MgBeMn2Te4 [Cm], +1.5% uniaxial strain along [010]
functional: GW (G0W0 from r2SCAN)
computed energy band gap: 3.05 eV

C$_{6}$NH$_{6}$Br$_{3}$ [#11], under biaxial strain of -3% in the (001) plane, other dimensions fixed
functional: HSE06@PBE
computed energy band gap: 4.41 eV

Cs5AuO2Te [P4/mmm], -0.75% uniaxial strain along [001]
functional: ωB97X
computed energy band gap: 6.22 eV

NbWAl2Rh2 [Imm2], on the lattice of NbWRu2Rh2
functional: HSE06 hybrid DFT
computed energy band gap: 0.00 eV